Q: What does r²SCAN give for the 12 Ga atoms in amorphous Ga-Zn mixed oxide with a molar Ga-to-Zn ratio of 1:5 (quenched, defect-free, sample ID 3) (remark: not checked against measurements; a learned potential made the glass)?
A: The σ of the initial-state Ga 1s CLS over atoms is 0.18 eV, the initial-state min(E_B) − ⟨E_B⟩ for Ga 1s is -0.34 eV and the largest positive deviation of the initial-state Ga 1s core-electron binding energy (CEBE) from its mean over the atoms is 0.29 eV.

Task: estimate the r²SCAN result for the 60 Ga atoms in amorphous In-Ga mixed oxide with a molar In-to-Ga ratio of 1:5 (quenched, defect-free, sample ID 3) (remark: not checked against measurements; a learned potential made the glass).
Answer: σ of the initial-state Ga 1s CLS over atoms 0.26 eV, initial-state min(E_B) − ⟨E_B⟩ for Ga 1s -0.65 eV and largest positive deviation of the initial-state Ga 1s core-electron binding energy (CEBE) from its mean over the atoms 0.69 eV

Q: What does r²SCAN give for the 36 Ga atoms in amorphous Ga-Zn mixed oxide with a molar Ga-to-Zn ratio of 1:1 (quenched, defect-free, sample ID 3) (remark: not checked against measurements; a learned potential made the glass)?
A: The σ of the initial-state Ga 1s CLS over atoms is 0.27 eV, the initial-state min(E_B) − ⟨E_B⟩ for Ga 1s is -0.63 eV and the largest positive deviation of the initial-state Ga 1s core-electron binding energy (CEBE) from its mean over the atoms is 0.65 eV.

Task: estimate the r²SCAN result for the 48 Ga atoms in a-In–Ga–Zn–O with cation ratio In:Ga:Zn = 1:4:1 (quenched, defect-free, sample ID 8) (remark: not checked against measurements; a learned potential made the glass).
Answer: σ of the initial-state Ga 1s CLS over atoms 0.22 eV, initial-state min(E_B) − ⟨E_B⟩ for Ga 1s -0.56 eV and largest positive deviation of the initial-state Ga 1s core-electron binding energy (CEBE) from its mean over the atoms 0.48 eV